{"compound": "gas-phase insertion Si(CH3)3(N(CH3)2) + SiCl2 → CH3N(CH3)Si(CH3)2SiCl2CH3", "method": "ωB97M-V//ωB97X-D3(BJ)", "reaction Gibbs free energy (T = 400 °C, p = 1 bar) [kJ/mol]": -22.3}